First-principles data

According to PET-OMAD-S (machine-learned potential), CdZn2SSe2 (Cm, no. 8) (+3% axial strain in the [100] direction) has an average volume per atom of 23.3 A^3/atom.